First-principles data

We ran PBE+D3(BJ) on MoSe2Te2W (#187) (biaxially strained by -1.5% in the (0001) plane) (remark: without LO-TO splitting) and found that its highest-frequency Γ mode without LO–TO splitting is 341 1/cm. When AuBr (#138) is calculated with r2SCAN+D3(BJ) (remark: doubtful), the mean nearest-neighbour (NN) spacing is 2.473 angstrom and the Br-site bond length averaged over the 2 nearest neighbours is 2.473 angstrom. We ran PBEsol on Cr3Ge (#223) (-1% [110] uniaxial strain) and found that its D(E) averaged from about 0.2 eV below to about 0.2 eV above EF is 0.740 states/eV per atom, its strain energy is 1.318 meV per atom and its σ (uniaxial, tension positive) is -3.651 GPa. We ran PBE on NZr (#194) and found that its frequency of the lowest Γ-point optical mode (negative values denote imaginary frequencies) is 180.0 1/cm. When ZrRh3B2 (P6/mmm) is calculated with SevenNet-l3i5 (machine-learned potential), the single-crystal elastic constant C44 is 91.22 GPa, the isotropic Poisson ratio (VRH) is 0.368, the speed of sound (longitudinal, polycrystalline) is 5.939 km s⁻¹, the transverse acoustic velocity vT in polycrystalline form is 2.712 km s⁻¹ and the Debye temperature from elastic constants is 388.4 K. We ran PBE+D3(BJ) on NbO2 (#160) and found that its D(E) averaged from about 0.2 eV below to about 0.2 eV above EF is 0.774 states/eV per atom, its ⟨vF⟩ is 2.237 10⁵ m/s, its intraband plasma frequency ωp (isotropic average) is 3.241 eV, its in-plane Drude plasma frequency is 3.956 eV, its unscreened plasma frequency along c is 0.459 eV and its direction-averaged ρλ is 11.36 10⁻¹⁶ Ω m². When C4GePb5 (#160) is calculated with rev-vdW-DF2, the formation energy per atom is 1.29 eV per atom. We ran HSE06@PBE on BiKTe2 (#166) (biaxially strained by +0.8% in the (0001) plane) and found that its computed direct band gap is 1.736 eV. When Cd2HfSiN4 (Pc) is calculated with PBE, the atomic volume is 14.0 Å³/atom. When BaCaNbO6Y (#216) is calculated with PBE, the atomic volume is 15.0 Å³/atom. We ran PBE on Pd3Ag3Sn2 (Pmm2) and found that its longest Ag bond length in the first coordination shell is 3.051 angstrom. We ran PBEsol on Hf2N2S (#164) and found that its atomic volume is 13.9 Å³/atom. When Cl3Hf (#148) is calculated with LDA (remark: doubtful: it includes the strain energy of another functional's geometry), the formation energy per atom is -1.89 eV per atom. As measured, Cl3Hf (phase not stated) has a formation enthalpy of -195 kcal/mol (298 K). We ran PBE on FeCoNi (I4mm) and found that its D(E) averaged from about 0.2 eV below to about 0.2 eV above EF is 1.087 states/eV per atom, its ⟨vF⟩ is 2.658 10⁵ m/s, its DOS spin polarization near EF is -71.35 % and its max. atomic spin moment ms is 2.689 Bohr magnetons. We ran PET-OMat-S+D3(BJ) (machine-learned potential) on TiSn2S3Se3 (P3m1) and found that its atomic volume is 22.7 Å³/atom. When Ge4NiPt2Zr (#6) is calculated with PBE, the atomic volume is 17.3 Å³/atom.